r²SCAN+rVV10 gives TaO2Cl [Cmcm] a shear modulus of 43.1 GPa, a Young's modulus of 107 GPa, a Poisson ratio of 0.24, a density of 6.54 g/cm³, a hydrostatic bulk modulus of 35.4 GPa and a universal anisotropy index of 9.2. r²SCAN+U gives CaVP4O12 [C2/c] a quadrupole coupling size (V) of 2.20 MHz and a highest NQR line (V) of 0.468 MHz. r²SCAN+rVV10 predicts that Cd4TeSe3 [Pmm2] has a distance to the next valence band of 0.08 eV. r²SCAN+rVV10 gives BaLaI4 [C2/c] an elastic constant (C44) of 14.6 GPa, an elastic constant (C55) of 12.0 GPa, an elastic constant (C66) of 4.8 GPa, an elastic constant (C15) of 2.0 GPa, an elastic constant (C25) of 1.7 GPa and an elastic constant (C35) of -2.4 GPa. r²SCAN gives BaSrCuGe2Si [Fmmm] a bulk modulus of 58 GPa. r²SCAN+rVV10 predicts that NaPb2Cl5 [Cmcm] has a computed least direct gap of 3.43 eV and a computed band gap with spin-orbit coupling of 2.84 eV. r²SCAN predicts that WCo2 [P63/mmc] has a magnetisation of 1.10 T and a spin polarisation at Fermi level of -25 %. r²SCAN+rVV10 predicts that C10H12I4N2Pb [P21/c] has an energy above hull of 130 meV/atom, a cohesive energy of 4.46 eV/atom, a density of 3.37 g/cm³ and a formation energy with spin-orbit coupling of -0.186 eV/atom. HSE06 predicts that KRe2O4F7 [P2/c] has a computed least direct gap of 4.80 eV, a computed band gap with spin-orbit coupling of 4.73 eV and a computed least direct gap with spin-orbit coupling of 4.73 eV. r²SCAN+rVV10 predicts that Ag2In2TeSe3 [C2] has a distance to the next valence band of 0.08 eV. r²SCAN predicts that Ti3RhGa2 [P4/mmm] has an electrons per atom (filled shells, Ga 4p) of 2.5 and a band centre from the Fermi level (filled shells, Ga 4p) of -3.16 eV. HSE06 predicts that CoGaIO6 [P-31c] has a computed least direct gap of 3.15 eV and a computed band gap with spin-orbit coupling of 3.05 eV. r²SCAN+rVV10 predicts that GaSn2Bi [R3m] has a nearest neighbours (Ga–Sn) of 2.83 Å and a nearest neighbours (Sn–Bi) of 3.16 Å. r²SCAN+U predicts that Fe3Te3O9(TeO3) [P21/c] has a mean Bader basin volume (Fe) of 8.7 Å³, a mean Bader basin volume (Te) of 16.7 Å³ and a mean Bader basin volume (O) of 13.6 Å³. r²SCAN predicts that LuNiGe2 [Cmcm] has a plasma frequency of 4.70 eV, a rms Fermi velocity of 6.34 ×10⁵ m/s, a resistivity times mean free path of 15.0 ×10⁻¹⁶ Ω m², a lowest plasma frequency of 3.54 eV, a highest plasma frequency of 5.23 eV and a resistivity times mean free path along best axis of 12.3 ×10⁻¹⁶ Ω m². r²SCAN predicts that Mg2Pt2Ga3 [C2/m] has a field gradient Vzz (Mg) of -1.73 ×10²¹ V/m², a field gradient's asymmetry (Mg) of 0.61, a quadrupole coupling size (Mg) of 8.31 MHz and a highest NQR line (Mg) of 2.35 MHz.